Computed values

formula; symmetry; case; theory; remark; result
(001) KNaTe surface; #62; thickness t = 9.4 Å; HSE06@PBE; -; calculated band gap Eg 2.5 eV
Sn2SO; -; isolated sheet; PBE; doubtful; electron affinity 3.6 eV
CuGaSeTe; Cc; -; PBEsol; -; separation of the closest pair of atoms 2.393 Å
RuIr3O8; #65; -; PBEsol; -; density of states within about 0.4 eV of the Fermi energy 0.469 states/eV per atom
Ni2SbTe2; #194; isolated sheet, 1 monolayer; rev-vdW-DF2; -; density of states within about 0.2 eV of the Fermi energy 0.486 states/eV per atom
Li4H8O4Br3Cl; Pm; -; PBEsol; -; electron effective mass m* 0.39 m₀
α-Co; #194; substitutional Fe, 1 out of 36; PBEsol; -; "a 2.459 Å; c 3.975 Å; average of the 12 shortest interatomic distances from the doping site 2.462 Å; ΔV_atom/V_atom 0.239 %"
CSi5N8; #82; neutral Si on the C site, supercell of 56 atoms; HSE06@PBE; -; "calculated largest gap near EF 4.020 eV; calculated energy of the lowest unoccupied state relative to the highest occupied state 4.020 eV"